Simulation summary

LaPdMnGe2 (I-4m2) by PBEsol+DMFT -> largest long-lived d-shell local moment in the paramagnetic state 3.511 μ_B, max. d-shell μ_inst 3.665 μ_B
NbSnS4 (C2/m) by PBEsol+DMFT -> largest long-lived d-shell local moment in the paramagnetic state 0.223 μ_B, max. d-shell μ_inst 1.671 μ_B, quasiparticle mass enhancement 1.143
full-Heusler Co2MnSb, at 1.5 gigapascals by PBEsol+DMFT -> largest long-lived d-shell local moment in the paramagnetic state 3.586 μ_B, max. d-shell μ_inst 3.724 μ_B
Cr2Ru3Ir3 (Fmmm) by PBEsol+DMFT -> largest long-lived d-shell local moment in the paramagnetic state 0.805 μ_B, max. d-shell μ_inst 2.230 μ_B, quasiparticle mass enhancement 1.499
orthorhombic TiWSi4 (F222, orthorhombic) by PBEsol+DMFT -> largest long-lived d-shell local moment in the paramagnetic state 0.080 μ_B, max. d-shell μ_inst 1.635 μ_B, quasiparticle mass enhancement 1.059
rhombohedral TaMo2N3 (R32, rhombohedral) by PBEsol+DMFT -> largest long-lived d-shell local moment in the paramagnetic state 0.131 μ_B, max. d-shell μ_inst 1.683 μ_B, quasiparticle mass enhancement 1.105
hexagonal vanadium disilicide (P6_222, hexagonal), at the lattice parameters of HfSi2 by PBEsol+DMFT -> largest long-lived d-shell local moment in the paramagnetic state 0.395 μ_B, max. d-shell μ_inst 1.971 μ_B, quasiparticle mass enhancement 1.382
CoNi7 (Fm-3m), on the lattice of CoIr7 by PBEsol+DMFT -> largest long-lived d-shell local moment in the paramagnetic state 1.883 μ_B, max. d-shell μ_inst 1.993 μ_B
tetragonal BaMn2P2O (P4/mmm, tetragonal) by PBEsol+DMFT -> largest long-lived d-shell local moment in the paramagnetic state 3.204 μ_B, max. d-shell μ_inst 3.448 μ_B
cubic MgZrRhIn (F-43m, cubic) by PBEsol+DMFT -> largest long-lived d-shell local moment in the paramagnetic state 0.083 μ_B, max. d-shell μ_inst 1.192 μ_B, quasiparticle mass enhancement 1.062
orthorhombic Ti2VMoN2 (Imm2, orthorhombic), -3% uniaxial strain parallel to [001] by PBEsol+DMFT -> largest long-lived d-shell local moment in the paramagnetic state 0.371 μ_B, max. d-shell μ_inst 1.876 μ_B, quasiparticle mass enhancement 1.277
trigonal TiTaGaC (P-3m1, trigonal) by PBEsol+DMFT -> largest long-lived d-shell local moment in the paramagnetic state 0.000 μ_B, max. d-shell μ_inst 1.554 μ_B, quasiparticle mass enhancement 1.044
tetragonal Li2CuNi5 (I4/mmm, tetragonal) by PBEsol+DMFT -> largest long-lived d-shell local moment in the paramagnetic state 0.282 μ_B, max. d-shell μ_inst 1.004 μ_B, quasiparticle mass enhancement 2.165
cubic MnRuPtAl (F-43m, cubic) by PBEsol+DMFT -> largest long-lived d-shell local moment in the paramagnetic state 3.675 μ_B, max. d-shell μ_inst 3.820 μ_B
cubic CuGaC4N4 (P-43m, cubic) by PBEsol+DMFT -> largest long-lived d-shell local moment in the paramagnetic state 0.000 μ_B, max. d-shell μ_inst 0.352 μ_B
orthorhombic ScV2N2 (Immm, orthorhombic) by PBEsol+DMFT -> largest long-lived d-shell local moment in the paramagnetic state 0.178 μ_B, max. d-shell μ_inst 1.781 μ_B, quasiparticle mass enhancement 1.252
tetragonal ordered MgMnSi0.75Ge0.25 (I4mm, tetragonal), +1% uniaxial strain parallel to [110] by PBEsol+DMFT (remark: not the ground state; doubtful: the result may owe much to the strain of another method's geometry) -> largest long-lived d-shell local moment in the paramagnetic state 2.475 μ_B, max. d-shell μ_inst 2.930 μ_B
Ir10NiAg (I4/mmm) by PBEsol+DMFT -> largest long-lived d-shell local moment in the paramagnetic state 0.190 μ_B, max. d-shell μ_inst 1.040 μ_B, quasiparticle mass enhancement 1.090
rhombohedral Ti3Al2 (R-3m, rhombohedral) by PBEsol+DMFT -> largest long-lived d-shell local moment in the paramagnetic state 0.346 μ_B, max. d-shell μ_inst 1.684 μ_B, quasiparticle mass enhancement 1.307
cubic Ni3SnN (Pm-3m, cubic) by PBEsol+DMFT -> largest long-lived d-shell local moment in the paramagnetic state 0.076 μ_B, max. d-shell μ_inst 1.017 μ_B, quasiparticle mass enhancement 1.306
TiSnS4 (P3m1) by PBEsol+DMFT -> largest long-lived d-shell local moment in the paramagnetic state 0.000 μ_B, max. d-shell μ_inst 1.420 μ_B
HfZrTiN3 (P-3m1) by PBEsol+DMFT -> largest long-lived d-shell local moment in the paramagnetic state 0.127 μ_B, max. d-shell μ_inst 1.430 μ_B, quasiparticle mass enhancement 1.105
tetragonal BaNi2P2 (I4/mmm, tetragonal), +3.6% equibiaxial strain in (001) by PBEsol+DMFT -> largest long-lived d-shell local moment in the paramagnetic state 0.061 μ_B, max. d-shell μ_inst 1.003 μ_B, quasiparticle mass enhancement 1.189
TaMoRh6 (P-6m2) by PBEsol+DMFT -> largest long-lived d-shell local moment in the paramagnetic state 0.081 μ_B, max. d-shell μ_inst 1.800 μ_B, quasiparticle mass enhancement 1.163
LaCoSi2 (Cmcm) by PBEsol+DMFT -> largest long-lived d-shell local moment in the paramagnetic state 0.377 μ_B, max. d-shell μ_inst 1.413 μ_B, quasiparticle mass enhancement 1.570
tetragonal palladium(II) selenide (P4_2/mmc, tetragonal), at 6 gigapascals by PBEsol+DMFT -> largest long-lived d-shell local moment in the paramagnetic state 0.004 μ_B, max. d-shell μ_inst 0.818 μ_B, quasiparticle mass enhancement 1.041
Ta3TiC4 (Pmmm) by PBEsol+DMFT -> largest long-lived d-shell local moment in the paramagnetic state 0.026 μ_B, max. d-shell μ_inst 1.512 μ_B, quasiparticle mass enhancement 1.024
Fe2As2O7 (C2/m), on the lattice of Fe2P2O7 by PBEsol+DMFT -> largest long-lived d-shell local moment in the paramagnetic state 3.829 μ_B, max. d-shell μ_inst 3.854 μ_B
trigonal Ta2MoSe4Te2 (P3m1, trigonal) by PBEsol+DMFT -> largest long-lived d-shell local moment in the paramagnetic state 0.091 μ_B, max. d-shell μ_inst 1.798 μ_B, quasiparticle mass enhancement 1.019
VTaGe4 (C2/m), at 20 GPa by PBEsol+DMFT -> largest long-lived d-shell local moment in the paramagnetic state 0.127 μ_B, max. d-shell μ_inst 1.849 μ_B, quasiparticle mass enhancement 1.112
tetragonal RhSn2 (I4/mcm, tetragonal), -1% equibiaxial strain in (001) by PBEsol+DMFT -> largest long-lived d-shell local moment in the paramagnetic state 0.054 μ_B, max. d-shell μ_inst 1.149 μ_B, quasiparticle mass enhancement 1.057
cubic NbPtGa (F-43m, cubic) by PBEsol+DMFT -> largest long-lived d-shell local moment in the paramagnetic state 0.000 μ_B, max. d-shell μ_inst 1.725 μ_B